A top Zn atom (originally bonded to 3 O) carrying 1 OCH3 (the surface has 1 H on its O atoms) on bare wurtzite ZnO(10-10) (1.34 nm² cell) was studied in r2SCAN+rVV10, where its outward displacement of the Zn atom equals 0.37 Å.